First-principles data

| Crystal | Symmetry | Case | Method | Remark | Result |
|---|---|---|---|---|---|
| HCdOF(010) surface | Pmn2_1, #31 | 11.0-Å-thick slab | SevenNet-l3i5 (machine-learned potential) | - | surface energy γ 0.31 J/m² |
| GaTi2C(11-20) surface | R3m, #160 | 9.1-Å-thick slab | SOGGA | - | computed energy band gap 0.00 eV |
| ZrYN2(10-10) surface | R-3m, #166 | 9.5-Å-thick slab | r2SCAN | - | DOS near EF (about ±0.2 eV) 0.350 states/eV per atom |
| Ti5V3C2N2 | Cm | (010) surface, 6.8 Å film | PBEsol | doubtful: differences from other cells or methods may come from unequal k-meshes, smearings or other settings | max. atomic spin moment ms 0.535 μB |
| PtRh2Mn3(10-10) surface | P-3m1, #164 | 3.7-Å-thick slab | vdW-DF2 | - | DOS near EF (about ±0.2 eV) 1.246 states/eV per atom; spin polarisation in the vicinity of the Fermi level 26.50 %; max. atomic spin moment ms 4.281 μB |
| Hg4CdSSe4 | Imm2, #44 | - | HSE06 | - | computed energy band gap 0.20 eV |
| Pt5NiGe3 | Amm2 | - | HISS | - | DOS near EF (about ±0.2 eV) 0.188 states/eV per atom |
| Pt2YBaP2(11-20) surface | P-3m1, #164 | 6.2-Å-thick slab | HSE12s | - | electron work function 3.79 eV |